First-principles data

- reaction Si3H8* → SiH3SiH2* + SiH3* on Ni/Si-terminated NiSi(111) precovered with 1.9 Me-amd per nm², 1.54 nm² cell, Me-amd: N,N'-dimethylacetamidinate: harmonic transition-state theory on rev-vdW-DF2 (remark: this method missed its lab check on clean surfaces' barriers; the layer rearranges into a higher form than its reference, and a lower one may exist; the search may have missed a lower arrangement of the layer; the barrier may be far too high, as the top wasn't joined to the reactant; no saddle, as the path falls straight to the products) lg(k_rev/s⁻¹) at 300 °C, site-normalised, unit coverages -3.4, log10 of the reactive sticking coefficient at 300 °C, neglecting site blocking by the layer -5.5
- reaction Ru(PhEt)(chd)* + O* → Ru(PhEt)* + cyclo[CH(O)CH2CH2CHCHCH]* on Ru(10-15), PhEt: ethylbenzene, chd: 1,3-cyclohexadiene: harmonic transition-state theory on optB88-vdW//rev-vdW-DF2 (remark: the same calculation in rev-vdW-DF2 missed its lab check on barriers; an adsorbate's ring lies on the surface, and has nearly left its metal; the saddle is only one stage's, and another may be higher; the barrier may be too low, as DFT didn't follow the whole path; the barrier may be far too high, as the path may not begin at the reactant's lowest pose; the path may not begin at the reactant's pose; DFT didn't follow the whole path; the saddle is mainly another motion than the bond's breaking) lg(k_rev/s⁻¹) at 300 °C, site-normalised, unit coverages -7.1
- reaction Mo(NH3)Cp2* → Mo(NH3)(Cp)* + (Cp)* on Mo/N-terminated β-Mo2N(001): harmonic transition-state theory on rev-vdW-DF2 (remark: this method missed its lab check on barriers; the barrier may be far too high, as the path may not begin at the reactant's lowest pose; no saddle was found on the path) lg(k_rev/s⁻¹) at 300 °C, site-normalised, unit coverages 9.1
- Si2Cl6* dissociation to 2 SiCl3* on the Co/Si termination of CoSi2(110): harmonic transition-state theory on RPBE//rev-vdW-DF2 (remark: DFT didn't follow the whole path) lg(k_rev/s⁻¹) at 300 °C, site-normalised, unit coverages -4.8, reactive sticking coefficient at 300 °C (log10) -16.6
- H2(ads) → 2 H(ads) on the Rh(211) surface with a preadsorbed MeCp coverage of 2.2 nm⁻², surface cell area 1.78 nm²: harmonic transition-state theory on RPBE//rev-vdW-DF2 (remark: no saddle, as the path falls straight to the products) lg(k_rev/s⁻¹) at 300 °C, site-normalised, unit coverages 7.6
- reaction C6H6* → cyclo[CCHCHCHCHCH]* + H* on Si-terminated tetragonal WSi2(112) precovered with 14.5 Si per nm², surface cell area 1.24 nm²: harmonic transition-state theory on optB88-vdW//rev-vdW-DF2 (remark: the same calculation in rev-vdW-DF2 missed its lab check on clean surfaces' barriers; the surface itself rearranges; the layer rearranges into a lower form than its reference; the search may have missed a lower arrangement of the layer) lg(k_rev/s⁻¹) at 300 °C, site-normalised, unit coverages -3.4
- H2* → 2 H* on aluminum-terminated Al3Ta(110) precovered with 17.2 aluminum atoms per square nanometre, surface cell area 1.4 nm²: harmonic transition-state theory on RPBE//rev-vdW-DF2 lg(k_rev/s⁻¹) at 300 °C, site-normalised, unit coverages 5.0, reactive sticking coefficient at 300 °C (log10) -12.2
- surface reaction Al(CH3)3Cl(ads) + TiCl3(ads) → Al(CH3)2Cl(ads) + Ti(CH3)Cl3(ads) on Al-terminated Al3Ti(110): harmonic transition-state theory on r2SCAN+rVV10//rev-vdW-DF2 (remark: the same calculation in rev-vdW-DF2 missed its lab check on barriers; an adsorbate has partly split; the path's real top is probably higher; only an estimate, as no saddle converged) lg(k_rev/s⁻¹) at 300 °C, site-normalised, unit coverages 7.4
- reaction Br2* → 2 Br* on Mo/Si-terminated tetragonal MoSi2(110): harmonic transition-state theory on optB88-vdW//rev-vdW-DF2 (remark: the same calculation in rev-vdW-DF2 missed its lab check on barriers; no saddle, as the path falls straight to the products; a reactant or product has no intact minimum) lg(k_rev/s⁻¹) at 300 °C, site-normalised, unit coverages -10.3
- fragmentation of adsorbed Al(C2H5)3 into Al(C2H5)2 and C2H5 adspecies on Al-terminated Ni2Al3(10-11): harmonic transition-state theory on RPBE//rev-vdW-DF2 (remark: no saddle, as the path falls straight to the products; a reactant or product has no intact minimum) lg(k_rev/s⁻¹) at 300 °C, site-normalised, unit coverages 5.8
- reaction SiH4* + Cl* → SiH3* + HCl* on Si-terminated PtSi(011) (axes b < a < c) precovered with 6.3 Cl per nm², surface cell area 1.58 nm²: harmonic transition-state theory on optB88-vdW//rev-vdW-DF2 (remark: the same calculation in rev-vdW-DF2 missed its lab check on clean surfaces' barriers; the surface itself rearranges; only an estimate, as no saddle converged) lg(k_rev/s⁻¹) at 300 °C, site-normalised, unit coverages 4.2
- reaction TaCp(CO)2* → Ta(CO)2* + (Cp)* on N-terminated ε-TaN(10-11): harmonic transition-state theory on optB88-vdW//rev-vdW-DF2 (remark: the same calculation in rev-vdW-DF2 missed its lab check on barriers; a much lower path may exist) lg(k_rev/s⁻¹) at 300 °C, site-normalised, unit coverages 5.3